Computed values

Calculations on orthorhombic UBC [Cmcm] with r²SCAN (remark: metallic, and in good metals electrons carry most of the heat) yield a B/G of 1.32, a longitudinal sound velocity of 5.63 km s⁻¹, a sound velocity vT (shear mode) of 3.46 km s⁻¹, an average speed of sound of 3.81 km s⁻¹, a Debye temperature θD of 494 K and a κph,min of 1.3 W/(m·K).

Calculations on rhombohedral SnMnLi2Cl6 [R3] with r2SCAN+U yield a formation energy relative to the convex hull of 40 meV atom⁻¹, a mass per unit volume of 2.94 g/cm3 and a ΔEf with SOC of -1.613 eV/atom.

Calculations on hexagonal MnTaB [P-62m] with r²SCAN yield a Bader partial charge averaged over Ta sites of 1.37 e, a Bader partial charge averaged over Mn sites of -0.05 e and a Bader partial charge averaged over B sites of -1.32 e.

With r²SCAN, we obtain for Sr2VH6 [Fm-3m] a 3d orbital population per V atom (occupied states) of 4.0, a DOS-weighted average of E − E_VBM over occupied V 3d states of -0.81 eV, a 1s orbital population per H atom (occupied states) of 1.5 and a DOS-weighted average of E − E_VBM over occupied H 1s states of -3.05 eV.

With r²SCAN, we obtain for tetragonal AlNiCo2C [P4/mmm] a formation energy of -0.11 eV/atom.

With r2SCAN+U, we obtain for Mo3O4(PO4)3 [P-1] a formation energy relative to the convex hull of 15 meV atom⁻¹ and a mass per unit volume of 3.52 g/cm3.

Calculations on cubic Cu4PtSc [F-43m] with r²SCAN yield a plasma energy of 4.62 eV, a root-mean-square Fermi velocity of 3.65 ×10⁵ m/s and a ρ0 × λ of 10.6 ×10⁻¹⁶ Ω m².

With r2SCAN+U, we obtain for Ca2MnSbO6 [P21/m] a principal component of the electric field gradient at the manganese site of -2.18 ×10²¹ V/m², an asymmetry parameter of the electric field gradient at Mn of 0.09, an absolute value of eQV_zz/h at the manganese nucleus of 17.4 MHz, a highest-frequency Mn NQR line of 5.20 MHz, a principal component of the electric field gradient at the antimony site of -12.0 ×10²¹ V/m² and an asymmetry parameter of the electric field gradient at Sb of 0.82.

Calculations on rhombohedral Al12RhMg16 [R3m] with r²SCAN yield a 4d orbital population per Rh atom (occupied states) of 8.7, a mean energy of the filled rhodium 4d states measured from the Fermi level of -2.57 eV, a 3p orbital population per Al atom (occupied states) of 3.0 and a mean energy of the filled aluminum 3p states measured from the Fermi level of -3.27 eV.

With r²SCAN, we obtain for orthorhombic InCuPt14 [Amm2] a principal component of the electric field gradient at the copper site of 3.17 ×10²¹ V/m², an asymmetry parameter of the electric field gradient at Cu of 0.36, an absolute value of eQV_zz/h at the copper nucleus of 16.9 MHz, a highest-frequency Cu NQR line of 8.62 MHz, a principal component of the electric field gradient at the indium site of 4.70 ×10²¹ V/m² and an asymmetry parameter of the electric field gradient at In of 0.08.

With r²SCAN, we obtain for orthorhombic Co3Fe [Imma] a DOS(EF) of 0.66 per eV per atom.

Calculations on rhombohedral FeTa3P6O24 [R3] with HSE yield a calculated Eg (direct) of 4.60 eV and a calculated band gap including spin-orbit coupling of 4.56 eV.

With HSE, we obtain for Ge2VBr6 [C2/m] a calculated Eg (direct) of 2.63 eV.

With r²SCAN, we obtain for cubic Al10Ta [Fd-3m] an imaginary part of the interband dielectric function at 3 eV of 21 and an imaginary part of the interband dielectric function at 5 eV of 7.0.

With r²SCAN, we obtain for orthorhombic GdKF4 a 2p orbital population per F atom (occupied states) of 5.6 and a DOS-weighted average of E − E_VBM over occupied F 2p states of -1.31 eV.

With r²SCAN, we obtain for Rh6Ga5Sn [Cmmm] a 5s orbital population per Sn atom (occupied states) of 1.1, a mean energy of the filled tin 5s states measured from the Fermi level of -9.18 eV, a 5p orbital population per Sn atom (occupied states) of 2.4 and a mean energy of the filled tin 5p states measured from the Fermi level of -4.98 eV.

With r2SCAN+rVV10, we obtain for tetragonal Bi3Y4Te [I4/mmm] a principal component of the electric field gradient at the tellurium site of -0.16 ×10²¹ V/m² and an asymmetry parameter of the electric field gradient at Te of 0.00.

With r²SCAN, we obtain for orthorhombic Cd2Au10Ca5 [Cmce] a Bader partial charge averaged over Ca sites of 1.44 e, a Bader partial charge averaged over Au sites of -0.80 e and a Bader partial charge averaged over Cd sites of 0.40 e.

With r²SCAN, we obtain for tetragonal Ir2HfMg [P4/mmm] an imaginary part of the interband dielectric function at 0.5 eV of 67, an imaginary part of the interband dielectric function at 0.75 eV of 43, an imaginary part of the interband dielectric function at 1 eV of 36, an imaginary part of the interband dielectric function at 1.25 eV of 36, an imaginary part of the interband dielectric function at 1.5 eV of 34 and an imaginary part of the interband dielectric function at 2 eV of 24.

Calculations on tetragonal FeVTi2 [P4/mmm] with r²SCAN yield a partial DOS of Ti 3d states at EF per eV and Ti atom of 0.79, a partial DOS of V 3d states at EF per eV and V atom of 0.71 and a partial DOS of Fe 3d states at EF per eV and Fe atom of 0.33.

Calculations on BaMgMnS3 [Cmcm] with r²SCAN yield a cell volume per atom of 22.7 Å^3/atom.

Calculations on orthorhombic ZnK2Si4O10 [P212121] with HSE yield a calculated band gap of 6.20 eV.

Calculations on Ca2CuAu [Amm2] with r²SCAN yield a partial DOS of Ca 3d states at EF per eV and Ca atom of 0.51, a partial DOS of Cu 3d states at EF per eV and Cu atom of 0.059 and a partial DOS of Au 5d states at EF per eV and Au atom of 0.046.

With r²SCAN, we obtain for Na2PdH2 [I4/mmm] a 4d orbital population per Pd atom (occupied states) of 9.6, a mean energy of the filled palladium 4d states measured from the Fermi level of -2.54 eV, a 1s orbital population per H atom (occupied states) of 1.4 and a mean energy of the filled hydrogen 1s states measured from the Fermi level of -4.66 eV.